{"formula": "orthorhombic B3NP2", "sg": "No. 44", "xc": "PET-OMAD-S (machine-learned potential)", "formation energy per atom [eV atom⁻¹]": -0.4}
{"formula": "rhombohedral SrLi4Sb2", "sg": "No. 166", "xc": "r2SCAN", "formation energy per atom [eV atom⁻¹]": -0.9}
{"formula": "orthorhombic Li2AuZr", "sg": "No. 25", "xc": "HSE06", "remark": "doubtful: it includes the strain energy of another functional's geometry", "formation energy per atom [eV atom⁻¹]": -0.2}
{"formula": "orthorhombic In3P2Sb", "sg": "No. 44", "xc": "TM", "remark": "doubtful: it includes the strain energy of another functional's geometry", "formation energy per atom [eV atom⁻¹]": -0.1}